{"formula": "intermetallic Ru2Co2Cu3Al7", "sg": "P4mm", "case": "(001) biaxial strain, ε = +0.8%", "xc": "PET-OMat-S (machine-learned potential)", "energy difference ΔE with respect to the unstrained lattice [meV per atom]": 0.924, "mean in-plane stress σ∥ (positive = tensile) [GPa]": 1.484}
{"formula": "YScSi2O7", "sg": "C2", "case": "uniaxial [100] strain of +2%", "xc": "GW (G0W0 from PBEsol)", "calculated minimum direct energy gap [eV]": 7.277}
{"formula": "Ta2Nb2CN3", "sg": "P3m1", "case": "(0001) biaxial strain, ε = +1.5%", "xc": "DFT (PBEsol)", "density of states within about 0.2 eV of the Fermi energy [states/eV per atom]": 0.271}
{"formula": "InGaSe2 (indium gallium selenide)", "sg": "P4/mmm", "xc": "PET-OMAD-S (machine-learned potential)", "average volume per atom [Å3/atom]": 22.5}
{"formula": "In4P3As", "sg": "R3m", "case": "+2% biaxial strain in the (0001) plane", "xc": "DFT (PBEsol)", "cell parameter a [Å]": 4.278, "cell parameter along the c axis [Å]": 40.61, "ρ [g/cc]": 4.854, "average nearest-neighbour interatomic distance [Å]": 2.566, "min. As–1NN distance [Å]": 2.627, "largest As–ligand distance in the first coordination shell [Å]": 2.635}
{"formula": "KLaRuO4 (potassium lanthanum ruthenium oxide)", "sg": "I4mm", "case": "(001) biaxial strain, ε = +1.5%", "xc": "DFT (PBE)", "total density of states (TDOS) at EF [states/eV per atom]": 0.718, "mean in-plane stress σ∥ (positive = tensile) [GPa]": 3.843}
{"formula": "MnCoB2 (manganese cobalt boride)", "sg": "P21/m", "xc": "DFT (PBEsol)", "formation energy from the elements [eV per atom]": -0.46}
{"formula": "BaHfO2 (barium hafnium oxide)", "sg": "R3m", "xc": "DFT (PBE)", "mean Fermi speed [10⁵ m/s]": 1.922}